[MS2] AgAuPb₈ (space group C222) (remark: doubtful: it includes the strain energy of another functional's geometry): excess enthalpy over a mechanical mixture of Ccce AuPb₄ and Ccce AgPb₄ = 0.131 meV per atom